We ran HSE on the C<sub>O</sub>–H<sub>i</sub> complex in beta-gallia (O site type: 3 × Ga at mean 1.91 Å, spin polarization 1 μB at q = 0 and 0 μB at q = -1) (remark: one charge is never the lowest (negative U); the host also self-traps holes; such barriers missed their lab check, and real ones can be far lower) and found that its Marcus hole-capture barrier, q = -1 is 0.40 eV.